{"compound": "monoclinic Ba2BiSbO6", "space_group": "C2/m", "method": "PBEsol", "formation energy from the elements [eV atom⁻¹]": -2.1}
{"compound": "Cu2VS4", "space_group": "P-42m", "system": "+2.4% biaxial strain in the (001) plane", "method": "optB88-vdW", "cell volume per atom [Å³/atom]": 22}
{"compound": "orthorhombic ordered Mg0.6Zn0.2Cd0.2", "space_group": "Imm2", "method": "PET-OMat-S (machine-learned potential)", "Hill shear modulus [GPa]": 16.10, "Hill Young's modulus EH [GPa]": 42.89, "polycrystalline Poisson's ratio ν (Hill average)": 0.332, "longitudinal wave velocity of the polycrystalline aggregate [km/s]": 4.050, "polycrystalline transverse sound velocity [km/s]": 2.032, "Debye temperature from elastic constants [K]": 244.6}
{"compound": "Ca2SnS3", "space_group": "P-3m1", "method": "M11", "computed band-gap energy [eV]": 6.4}